Pbcn ZrO2 (100) slab in vacuum (6 cation layers), -1.5% biaxially strained bare slab, indexed to a 5.0 × 5.6 × 5.2 Å cell | r2SCAN+rVV10 (remark: not checked against measurements; the Pbcn crystal isn't quite a minimum; the film left that phase as it relaxed, and what it became depends on the search) | d_1,2 (cation layers numbered from the surface, mean of both surfaces): 2.228 angstrom | d_2,3 (cation layers numbered from the surface, mean of both surfaces): 2.793 angstrom | d_3,4 (cation layers numbered from the surface, mean of both surfaces): 2.275 angstrom
a free-standing (100) film of 4 cation layers cut from non-polar orthorhombic (Pbcn) Hf0.5Zr0.5O2, indexed on a 4.9 × 5.7 × 5.2 Å cell, Hf and Zr in alternate planes, bare | r2SCAN+rVV10 (remark: not checked against measurements) | d_1,2 (cation layers numbered from the surface, mean of both surfaces): 2.449 angstrom | d_2,3 (cation layers numbered from the surface, mean of both surfaces): 2.489 angstrom
unsupported 8-cation-layer HfO2 (110) slab cleaved from the cubic Fm-3m phase, with 2 adsorbed H2O per face in a 36 Å² surface unit cell | r2SCAN+rVV10 (remark: not checked against measurements; the film left that phase as it relaxed, and what it became depends on the search) | d_1,2 (cation layers numbered from the surface, mean of both surfaces): 1.494 angstrom | d_2,3 (cation layers numbered from the surface, mean of both surfaces): 2.095 angstrom | d_3,4 (cation layers numbered from the surface, mean of both surfaces): 1.572 angstrom | d_4,5 (cation layers numbered from the surface, mean of both surfaces): 2.060 angstrom